Task: estimate the rev-vdW-DF2 result for monoclinic PbGe3Se4 (Pm, no. 6) (ε_biax = +1.5% in the (001) plane).
Answer: volume 25.5 Å³ per atom